Simulation summary

* telluropalladinite (Pd9Te4), (001)-oriented surface, terminated by Te over Pd4Te: r²SCAN isotropic surface stress f (tensile positive) 1.1 N/m
* cubic zirconium monoarsenide (ZrAs) (space group Fm-3m), (110)-oriented surface, terminated by ZrAs over ZrAs: r²SCAN isotropic surface stress f (tensile positive) 1.8 N/m
* rhombohedral ScFe6Ge4 (space group R-3m), (0001)-oriented surface, terminated by a half layer of ScGe2 over 3 Fe: r²SCAN isotropic surface stress f (tensile positive) 1.5 N/m
* orthorhombic BaBi2O5 (space group Cmcm), (021)-oriented surface, terminated by O over O and Bi: r²SCAN isotropic surface stress f (tensile positive) 0.1 N/m
* stannite Cu2ZnSiTe4, (001)-oriented surface, terminated by a half layer of Cu over 2 Te: r²SCAN+rVV10 isotropic surface stress f (tensile positive) 0.0 N/m
* tetragonal MnIr8 (space group I4/mmm), (301)-oriented surface, terminated by MnIr8 over MnIr8: r²SCAN isotropic surface stress f (tensile positive) 3.9 N/m
* tetragonal DyCoGa5 (space group P4/mmm), (100)-oriented surface, terminated by a half layer of Ga over DyCoGa2: r²SCAN isotropic surface stress f (tensile positive) 1.7 N/m
* SrPtGe (space group P213), (100) surface, ending in Ge over Sr: r²SCAN isotropic surface stress f (tensile positive) 0.8 N/m
* L12 Pt3Al, (110)-oriented surface, terminated by a half layer of PtAl over 2 Pt: r²SCAN isotropic surface stress f (tensile positive) 1.9 N/m
* tetragonal potassium ozonide (KO3) (space group I4/mcm), (110)-oriented surface, terminated by a half layer of K over O: r²SCAN isotropic surface stress f (tensile positive) -0.3 N/m
* hexagonal MnNb3S6 (space group P6_322), (10-10)-oriented surface, terminated by a half layer of Nb2S4 over MnNb2S4: r²SCAN isotropic surface stress f (tensile positive) 0.0 N/m
* Ba3CrS5 (space group P63/mcm), (10-10) surface, ending in Ba over S: r²SCAN isotropic surface stress f (tensile positive) 0.0 N/m
* cubic TaPtAl (space group F-43m), (110)-oriented surface, terminated by TaPtAl over TaPtAl: r²SCAN isotropic surface stress f (tensile positive) 0.6 N/m
* hexagonal Zn4InGaO7 (space group P6_3/mmc), (0001)-oriented surface, terminated by a half layer of GaO over O: r²SCAN isotropic surface stress f (tensile positive) 3.3 N/m
* hcp technetium, (10-11)-oriented surface, terminated by Tc over Tc: r²SCAN isotropic surface stress f (tensile positive) 4.8 N/m
* trigonal SrMn2Sb2 (space group P-3m1), (10-11)-oriented surface, terminated by Mn over Sb: r²SCAN+rVV10 isotropic surface stress f (tensile positive) -0.1 N/m
* Zr5Mo (space group C2/m), (20-1) surface, ending in half a plane of Zr over Zr and Zr: r²SCAN isotropic surface stress f (tensile positive) 1.3 N/m
* Hf7TiO16 (space group P-1), (01-1) surface, ending in 2 O over 2 O and HfTiO2: r²SCAN isotropic surface stress f (tensile positive) -0.2 N/m
* YbAg2 (space group I4/mmm), (101) surface, ending in Ag over Yb: r²SCAN isotropic surface stress f (tensile positive) -0.5 N/m
* Ba5SrAu5 (space group C2/m), (001) surface, ending in half a plane of Ba over BaAu: r²SCAN isotropic surface stress f (tensile positive) 0.2 N/m
* C9H7NaO7 (space group P-1), (111) surface, ending in H over H (out of HO), NaC2, O (out of HO) and O: r²SCAN+rVV10 isotropic surface stress f (tensile positive) 0.2 N/m
* orthorhombic ZrCoSi (space group Pnma), (101)-oriented surface, terminated by Zr2Si over Co: r²SCAN isotropic surface stress f (tensile positive) 1.0 N/m
* L12 Pt3In, (110)-oriented surface, terminated by a half layer of Pt over PtIn: r²SCAN isotropic surface stress f (tensile positive) 1.9 N/m
* ErHg3 (space group P63/mmc), (10-10) surface, ending in 2 Hg over ErHg: r²SCAN isotropic surface stress f (tensile positive) 1.3 N/m
* tetragonal Ba2NbO4 (space group I4/mmm), (103)-oriented surface, terminated by a half layer of O over O and Ba: r²SCAN isotropic surface stress f (tensile positive) -0.7 N/m
* hexagonal Y3FeGa3Ge2 (space group P-62m), (10-10)-oriented surface, terminated by Y over Ge: r²SCAN isotropic surface stress f (tensile positive) 0.7 N/m
* hexagonal UCuGa (space group P6_3/mmc), (11-20)-oriented surface, terminated by UCuGa over UCuGa: r²SCAN isotropic surface stress f (tensile positive) 1.7 N/m
* tetragonal Ga2TeS2 (space group I4_1md), (110)-oriented surface, terminated by Ga over a half layer of S and Te: r²SCAN+rVV10 isotropic surface stress f (tensile positive) -0.2 N/m
* orthorhombic Cd2ZnO3 (space group Imm2), (100)-oriented surface, terminated by Cd2ZnO3 over Cd2ZnO3: r²SCAN isotropic surface stress f (tensile positive) -0.6 N/m
* YRuB2 (space group Pnma), (001) surface, ending in Ru over Y: r²SCAN isotropic surface stress f (tensile positive) 1.7 N/m
* tetragonal Pd5GaAs (space group P4/mmm), (112)-oriented surface, terminated by 2 Pd over PdGaAs: r²SCAN isotropic surface stress f (tensile positive) 1.5 N/m
* rhombohedral Sc2AsSe (space group R-3m), (10-11)-oriented surface, terminated by a half layer of Se over Sc: r²SCAN isotropic surface stress f (tensile positive) 0.7 N/m